HSE06 gives a neutral N vacancy (next to 1 Ge and 2 Si) in GeSi5N8 (space group I-4) (28-atom cell) a calculated largest gap near E_F of 1.640 eV, a calculated energy of the lowest unoccupied state relative to the highest occupied state of 1.170 eV, a net magnetic moment of the simulation cell (spin only) of 1 Bohr magnetons and a largest single-site spin moment (m_max) of 0.072 Bohr magnetons.